Computed values

bare Al(100) following bromine adsorption, 0.8 × 10¹⁴ cm⁻² Br added, removal of one surface atom as AlBr(g), 1.27 nm² cell by RPBE//r²SCAN+rVV10 (remark: not checked against measurements; an upper bound) → removal energy of the most easily removed site found, with surface species providing any ligands 1.63 eV
bare ZrN(100) following bromine adsorption, 7.2 × 10¹⁴ cm⁻² Br added, removal of one surface atom as ZrBr(g), 0.84 nm² cell by RPBE//r²SCAN+rVV10 (remark: not checked against measurements; an upper bound) → removal energy of the most easily removed site found, with surface species providing any ligands 6.35 eV
Si(100)(2×1)-Br (one Br atop each dimer atom) with 5.1 F per nm² substituted for Br, removal of one surface atom as SiF(g), 1.18 nm² cell by r²SCAN+rVV10 (remark: not checked against measurements; an upper bound) → removal energy of the most easily removed site found, with surface species providing any ligands 6.06 eV
GaN(0001):F (3 F per 4 top Ga) + 7.6 HF nm⁻², removal of one surface atom as GaF3(g), 1.05 nm² cell by rev-vdW-DF2//r²SCAN+rVV10 (remark: not checked against measurements; a rebuilt layer, which a real surface needn't reach; an upper bound; the polar slab has an unscreened field) → removal energy of the most easily removed site found, with surface species providing any ligands 2.05 eV
bare Au(100) following chlorine adsorption, 3.0 × 10¹⁴ cm⁻² Cl added, removal of one surface atom as AuCl(g), 1.34 nm² cell by r²SCAN+rVV10 (remark: not checked against measurements; an upper bound) → removal energy of the most easily removed site found, with surface species providing any ligands 3.94 eV
initially bare Nb(110), after adsorbing 3.3 S per nm², removal of one surface atom as Nb(g), 0.92 nm² cell by rev-vdW-DF2//r²SCAN+rVV10 (remark: not checked against measurements; an upper bound) → removal energy of the most easily removed site found, with surface species providing any ligands 8.53 eV
bare In$_{0.5}$Ga$_{0.5}$As(110) following chlorine adsorption, 5.5 × 10¹⁴ cm⁻² Cl added, removal of one surface atom as AsCl3(g), 1.46 nm² cell by rev-vdW-DF2//r²SCAN+rVV10 (remark: not checked against measurements; a rebuilt layer, which a real surface needn't reach; an upper bound; the alloy is an ordered stand-in) → removal energy of the most easily removed site found, with surface species providing any ligands 3.19 eV
0.8 O per nm² adsorbed on Ge(100)-(2×1) with both atoms of every dimer singly capped by H, removal of one surface atom as Ge(g), 1.28 nm² cell by RPBE//r²SCAN+rVV10 (remark: not checked against measurements; an upper bound) → removal energy of the most easily removed site found, with surface species providing any ligands 4.18 eV
4.5 nm⁻² HCl adsorbed on β-Si$_{3}$N$_{4}$(10-10) with 4.5 nm⁻² NH$_{2}$ and 4.5 nm⁻² NH, removal of one surface atom as NH3(g), 1.32 nm² cell by HSE06//r²SCAN+rVV10 (remark: not checked against measurements; an upper bound) → removal energy of the most easily removed site found, with surface species providing any ligands 1.44 eV
bare GaAs(110) following hydrogen adsorption, 13.3 × 10¹⁴ cm⁻² H added, removal of one surface atom as AsH3(g), 1.35 nm² cell by RPBE//r²SCAN+rVV10 (remark: not checked against measurements; a rebuilt layer, which a real surface needn't reach; an upper bound) → removal energy of the most easily removed site found, with surface species providing any ligands -0.06 eV
diamond(111), with one H on each top C atom, after adsorbing 2.3 H per nm², removal of one surface atom as CH4(g), 0.88 nm² cell by HSE06//r²SCAN+rVV10 (remark: not checked against measurements; a rebuilt layer, which a real surface needn't reach; an upper bound) → removal energy of the most easily removed site found, with surface species providing any ligands 3.54 eV
initially bare Ru(10-10), after adsorbing 4.4 I per nm², removal of one surface atom as RuI3(g), 0.92 nm² cell by r²SCAN+rVV10 (remark: not checked against measurements; an upper bound; r2SCAN+rVV10's magnetism here may be an artefact) → removal energy of the most easily removed site found, with surface species providing any ligands 10.85 eV